DFT results

formula; space group; case; method; remark; ΔE_sub [eV]
tetragonal Rh2CaSrGe2; P4mm; Cd atom occupying a Ca lattice site (CdCa), 1 out of 4; PBEsol; -; 1.14
MoPd7; Fmmm; Cu substituting for Pd (next to 2 Mo and 10 Pd), 1 in 28; r2SCAN+SOC; doubtful: it includes the strain energy of another functional's geometry; 0.26
monoclinic V2Mo2S3Se5; Pm; Bi atom occupying a vanadium lattice site (Bi_V) (site 2 of 2), 1 out of 4; r2SCAN+D3(BJ); -; 4.89
tetragonal CuPtRhNb; I-4m2; Pd atom occupying a Rh lattice site (PdRh), 1 out of 8; LDA; doubtful: it includes the strain energy of another functional's geometry; 0.11
SrPt4Ga2Al; R-3m; Na substituting for Sr, 1 in 4; r2SCAN+SOC; doubtful: it includes the strain energy of another functional's geometry; 1.91
trigonal Zn5Hg3S5Se3; P3m1; I atom occupying a Se lattice site (ISe) (next to 4 Hg), 1 out of 9; BEEF-vdW; doubtful: it includes the strain energy of another functional's geometry; 0.25
Au6In; P4/mmm; Mg substituting for In, 1 in 4; SevenNet-0 (machine-learned potential); -; -1.11
tetragonal RhSrGeSi2; I4mm; As atom occupying a Si lattice site (AsSi), 1 out of 10; AM05; doubtful: it includes the strain energy of another functional's geometry; -0.11
calcium titanate-type magnesium aluminium oxide; -; Nb atom occupying a Mg lattice site (NbMg), 1 out of 10; MACE-MPA-0 (machine-learned potential); doubtful; 4.20
InSiTe3; -; Ga atom occupying an In lattice site (GaIn) in a sheet, 1 out of 6; PBEsol; -; 0.30
orthorhombic In6Zr5Hf; Immm; Sc atom occupying a Zr lattice site (ScZr) (site 3 of 3), 1 out of 15; PBEsol; -; -0.13
orthorhombic AlZnNO; Pca2_1; C atom occupying a N lattice site (CN), 1 out of 8; r2SCAN+D3(BJ); doubtful: it includes the strain energy of another functional's geometry; 4.75
hexagonal Co3Si; P6_3/mmc; Cr atom occupying a Co lattice site (CrCo), 1 out of 18; r2SCAN; doubtful: the cells may be in different spin or electronic states, so their differences needn't come from the stated change; -1.36
ScSiSe3; -; Tl atom occupying a Si lattice site (TlSi) in a sheet, 1 out of 8; LDA; doubtful: it includes the strain energy of another functional's geometry; 2.13
rhombohedral magnesium telluride; R3m; As atom occupying a Te lattice site (AsTe) (site 1 of 3), 1 out of 21; vdW-DF-C09; doubtful: it includes the strain energy of another functional's geometry; 2.14
Cs5CuO2Te; P4/mmm; Hg substituting for Cu, 1 in 4; r2SCAN+D3(BJ)-ATM; doubtful: it includes the strain energy of another functional's geometry; 1.39
tetragonal Sn4CuCo; P4/mmm; Mn atom occupying a Cu lattice site (MnCu), 1 out of 4; PBEsol; -; 0.34
In3P2Sb; Cm; Pb substituting for In (site 6 of 6), 1 in 18; r2SCAN+SOC; doubtful; 1.33
MgIrZn2; I4/mmm; Ru substituting for Ir, 1 in 9; r2SCAN; -; 0.87
orthorhombic Cd3MgTe4; Amm2; Zn atom occupying a Cd lattice site (ZnCd) (site 1 of 2), 1 out of 12; PET-OMAD-S (machine-learned potential); -; 0.00
monoclinic copper germanium telluride; Cm; Zn atom occupying a Ge lattice site (ZnGe), 1 out of 5; r2SCAN+SOC; doubtful: it includes the strain energy of another functional's geometry; -0.94
hexagonal Pb4Th5; P6_3/mcm; Cd atom occupying a Pb lattice site (CdPb) (8-fold site), 1 out of 16; HSE06; -; 0.78
tetragonal Ba4P2S; I4_1/amd; Se atom occupying a P lattice site (SeP), 1 out of 8; r2SCAN+SOC; doubtful: it includes the strain energy of another functional's geometry; -1.44
La2Ga2Sn; P4/mbm; Al substituting for Sn, 1 in 6; r2SCAN; -; 0.63